{"compound": "Ba2PdS", "space_group": "R-3m", "method": "DFT-HSE06", "computed smallest direct gap [eV]": 1.135, "shear modulus (Hill average) [GPa]": 18.95, "Young's modulus (Hill average) [GPa]": 48.26, "elastic constant C11 [GPa]": 58.78, "elastic constant C12 [GPa]": 20.84, "elastic constant C13 [GPa]": 25.06}
{"compound": "MnFe3C4", "space_group": "Pmm2, no. 25", "method": "DFT (LDA)", "remark": "without LO-TO splitting", "top optical phonon [cm-1]": 773}